Calculated properties

In the lab, unstrained InAs (sphalerite, F-43m) shows a band gap of 0.36 eV (at Γ). When zincblende indium arsenide (uniaxially strained by +0.75% along [111]) is calculated with PBE0, the calculated band gap is 0.4 eV.